Compound; Case; Theory; Remark; Lowest principal component of the activation elastic dipole tensor, transition state minus the orientation average of the ground state (positive if the crystal expands) [eV]; Middle principal value of the elastic dipole difference between the transition state and the orientational average of the ground state, positive for expansion [eV]; Largest principal value of the saddle-point elastic dipole tensor relative to the orientationally averaged ground-state dipole tensor (positive for lattice expansion) [eV]
C-type Y2O3; migration of the Ga_{Y}–Vac_{Y} pair, path: the lowest for long-range travel, charge -3; PBEsol; "a rival form or path lies close; not checked against measurements"; -2.7; 13.2; 15.7
cubic ZnS; migration of the Cd_{Zn}–Vac_{Zn} pair, path: the lowest for long-range travel, charge -2; r2SCAN; "a rival form or path lies close; not checked against measurements"; -5.3; -1.1; 2.3
zincblende GaP; migration of the Ge interstitial, path: the lowest for long-range travel, charge +2; HSE06; "a rival form or path lies close; not checked against measurements"; -4.1; -1.5; 10.7